DFT results

When Ti5AlGe3 (space group #193) is calculated with DFT (r2SCAN), the electrons per atom (filled shells, Ti 3d) is 3.0, the band centre from the Fermi level (filled shells, Ti 3d) is -1.56 eV, the electrons per atom (filled shells, Ge 4s) is 1.4, the band centre from the Fermi level (filled shells, Ge 4s) is -9.00 eV, the electrons per atom (filled shells, Ge 4p) is 3.1 and the band centre from the Fermi level (filled shells, Ge 4p) is -3.06 eV.
We ran DFT (r2SCAN) on Ga3Al2P3S3 (space group Pmm2) and found that its mean electron mass is 0.51 m_e.
When Na2W2O7 (space group #36) is calculated with DFT (r2SCAN), the bulk over shear modulus is 1.82, the longitudinal sound speed is 4.91 km/s, the transverse sound speed is 2.76 km/s, the mean sound speed is 3.07 km/s, the Debye temperature is 394 K and the minimum lattice thermal conductivity is 1.1 W/(m K).
When ordered Nb2W2.5Mo0.5 (space group #123) is calculated with DFT (r2SCAN), the states at the Fermi level per eV per atom of its element (Nb 4d) is 0.32, the states at the Fermi level per eV per atom of its element (W 5d) is 0.39 and the states at the Fermi level per eV per atom of its element (Mo 4d) is 0.23.
We ran DFT (r2SCAN) on Ca2CuZn (space group P4/mmm) and found that its absorption of a small sphere in water (400 to 700 nm) is 36 μm²/μm³ and its absorption of a small sphere in water (700 to 1350 nm) is 6.2 μm²/μm³.
We ran r2SCAN+U on A-site-ordered BaNdMn2O6 and found that its colour CIELAB (L*) is 45, its colour CIELAB (a*) is 12, its colour CIELAB (b*) is 20 and its colour CIELAB (C*) is 23.
We ran r2SCAN+rVV10 on CaCuCl3 (space group C2/c) and found that its hole mass (along c) is 2.0 m_e.
When ordered Hf0.5Zr0.5Zn3 (space group #187) is calculated with DFT (r2SCAN), the mean Bader charge (Hf) is 1.41 e, the mean Bader charge (Zr) is 1.39 e and the mean Bader charge (Zn) is -0.47 e.
When HfZrNiSi2 (space group #12) is calculated with DFT (r2SCAN), the field gradient Vzz (Hf) is 9.11 ×10²¹ V/m², the field gradient's asymmetry (Hf) is 0.40, the quadrupole coupling size (Hf) is 742 MHz, the highest NQR line (Hf) is 156 MHz, the field gradient Vzz (Zr) is -2.54 ×10²¹ V/m² and the field gradient's asymmetry (Zr) is 0.33.
When Sr6AsN2I3 (space group #12) is calculated with r2SCAN+rVV10 shifted to the HSE06 gap, the theoretical onset above band gap is 0.14 eV, the onset of direct absorption at 10 per μm is 3.13 eV, the direct absorption at 589 nm is 0.00 per μm and the efficiency of an ideal solar cell 0.5 μm thick by direct absorption is 9.3 %.
We ran r2SCAN+U on Yb2V2O7 pyrochlore and found that its spin polarisation at Fermi level is -100 %.
When Rb2VO2F3 (space group #62) is calculated with DFT (r2SCAN), the energy of formation is -2.91 eV/atom.
When ordered Zr0.5Ti0.5N (space group #141) is calculated with DFT (r2SCAN), the states at the Fermi level per eV per atom of its element (Zr 4d) is 0.41, the states at the Fermi level per eV per atom of its element (Ti 3d) is 0.95 and the states at the Fermi level per eV per atom of its element (N 2p) is 0.11.
When LiSmSn (space group #186) is calculated with DFT (r2SCAN), the colour CIELAB (L*) is 74, the colour CIELAB (a*) is 1, the colour CIELAB (b*) is 10 and the colour CIELAB (C*) is 10.
When YRh3Si2 (space group #74) is calculated with DFT (r2SCAN), the electrons per atom (filled shells, Y 4d) is 1.9, the band centre from the Fermi level (filled shells, Y 4d) is -2.86 eV, the electrons per atom (filled shells, Rh 4d) is 8.4, the band centre from the Fermi level (filled shells, Rh 4d) is -3.13 eV, the electrons per atom (filled shells, Si 3p) is 2.7 and the band centre from the Fermi level (filled shells, Si 3p) is -4.34 eV.
When SrFeF5 (space group #14) is calculated with r2SCAN+U, the electrons per atom (filled shells, Fe 3d) is 5.5, the band centre from the valence band top (filled shells, Fe 3d) is -5.11 eV, the electrons per atom (filled shells, F 2p) is 5.7 and the band centre from the valence band top (filled shells, F 2p) is -2.09 eV.